DFT results

r2SCAN meta-GGA predicts that neutral H in an interstitial position (H_i) in Ag3Hf in P4/nmm (32-atom simulation cell) has a D(E) averaged from about 0.4 eV below to about 0.4 eV above E_F of 0.332 states/eV per atom. r2SCAN meta-GGA predicts that a Lu dopant on a La site (Lu_La) in Zr3Y2La2O12 in R-3 (1 of 4 replaced) has a substitution energy of 0.10 eV. DFT (PBEsol) gives Bi2Sr4Rb2O9F in P1 (small pair separation) (remark: doubtful: the cells may differ in a second way, such as a distortion that only some of them made, so their differences needn't come from the stated change) a defect pairing energy (negative when pairing is favourable) of -1.828 eV. optB86b-vdW predicts that RuOs3Ta12 in I4/mmm has an enthalpy of formation of -0.27 eV/atom. PET-MAD-S 1.6 (machine-learned potential) predicts that a Hf dopant on a Zr site (Hf_Zr) in Ni4ZrP2 in P4_2/mnm (1 of 4 replaced) has a substitution energy of 0.31 eV. vdW-DF2 predicts that a (11-20)-oriented surface of RhCsSe2 in P-3m1 (film 7.7 angstroms in thickness) has a surface energy per unit area of 0.39 J/m2. r2SCAN meta-GGA predicts that neutral Au on the Zr site (Au_Zr) (14-fold site) in AuPdZr4 in P4/mmm (relative to the pure elements, supercell of 24 atoms) has a formation enthalpy of 0.49 eV. LAK predicts that a (100)-oriented surface of AlGaSrS4 in P4/nbm (film 11.0 angstroms in thickness) (remark: doubtful: it includes the strain energy of another functional's geometry) has a surface energy per unit area of 0.33 J/m2.